When Ta substituting for Sc at the Σ3 (112)[1-10] symmetric tilt grain boundary in L12 Al3Sc (most stable site, one solute atom per 1.64 nm²) is calculated with r²SCAN, the nearest Al neighbour distance from the Ta solute is 2.73 Å, the net Bader charge of the Ta solute is -1.07 e and the tantalum solute atomic volume from Voronoi analysis is 16.1 Å^3.